Computed values

DFT-HSE06 predicts that the sulfur-tin pair (S_O–Sn_Si) in α-quartz silica (P3_221) (+3 charge state, S = 1/2, symmetry close to C1) has an integrated spin density summed over all O sites of 0.36 electrons, an integrated spin density summed over all S sites of 0.64 electrons, an integrated spin density summed over all Si sites of 0.00 electrons and an integrated spin density summed over all Sn sites of 0.00 electrons. PBEsol on HSE06 geometries gives the boron-indium pair (B_Ga–In_Ga) in alpha-gallium nitride (charge +1, spin 1/2, about C1 symmetry, nucleus: B with 3 N at 1.51 to 1.54 Å, part of the defect, 2.78 Å from the atom with the most spin) an isotropic component of the boron-11 hyperfine interaction of 0.91 MHz, an axial part b of the boron-11 hyperfine tensor (where A∥ = a + 2b) of 0.41 MHz, a CQ(¹¹B) of 3.40 MHz and a N↑ − N↓ in the atom's Voronoi cell of 0.000 electrons. PBEsol on r2SCAN geometries gives Na on Ni's site in Ni3Si (Pm-3m) (rich limits set by the pure elements or spontaneous vacancies, ignoring other compounds) (remark: not checked against measurements) a dissolution energy of Na from bulk Na (Ni-rich) of 3.20 eV and a dissolution energy of Na from bulk Na (Si-rich) of 2.50 eV. rev-vdW-DF2 gives the band of the antisymmetric S-O stretch of O bonded to Hf and S (one mode per cell) at the reacting site after the step OH* + MeSO3H → O3SMe* + H2O on hydroxylated monoclinic HfO2(-111), with 2.3 terminal OH and 2.3 bridging OH per nm² (1.3 nm² cell) (remark: not checked against measurements; the product may have lower forms) a surface-normal component of the infrared intensity per cell of 7.1 km/mol. DD-RSH-CAM predicts that a cobalt interstitial (Co_i) in bixbyite scandium oxide (remark: a lower state may be missing; a charge may not be stable; the carriers may be the host's own; this method missed its lab check) has a highest stable defect charge state of 5 e. DFT-r2SCAN predicts that an In atom (bonded to 5 O; to 6 O without the defect; 2.56 Å from the defect) at an O vacancy holding one H (charge +1; as H on metal; the missing O was bonded to 3 In and 1 Zn; nearest metals In at 2.1 Å, In at 2.2 Å, In at 2.6 Å, Zn at 3.3 Å and In at 3.4 Å) in amorphous In-Zn-O with In:Zn = 5:1 (remark: not checked against measurements; a learned potential made the glass; without the cell's charged background, about 0.2 eV higher per unit of positive charge; with the core hole its sign may differ) has an initial-state In 1s core-level binding energy shift relative to the In average in the defect-free film of 0.39 eV and an In 1s binding energy shift in the initial-state approximation, relative to the same atom without the defect of 0.24 eV. r2SCAN+rVV10 gives CoCp2 adsorbed on Si(111), with one CH3 on each top Si atom (0.87 intact molecules per nm²) a net Bader charge of the adsorbate of -0.01 e, an E_vac(after adsorption) − E_vac(before adsorption) of -0.04 eV and an absolute Hirshfeld spin moment of the adsorbate of 0.99 μB. DD-PBE0 on HSE06 geometries gives the beryllium-beryllium pair (Be_C–Be_C) in diamond (carbon) (charge 0, spin 1, about C3v symmetry, nucleus: C with 3 C at 1.50 to 1.57 Å and 1 Be at 1.60 Å, 2.99 Å from the atom with the most spin, mean of 3 alike) a ¹³C Fermi contact term a of 10.5 MHz, an anisotropic ¹³C HFC A_aniso (A∥ = A_iso + 2A_aniso) of 4.83 MHz and a N↑ − N↓ in the atom's Voronoi cell of 0.072 electrons.